First-principles data

When Hf2IrAu in No. 123 is calculated with r2SCAN meta-GGA, the ρλ along the worst axis is 29.8 ×10⁻¹⁶ Ω m².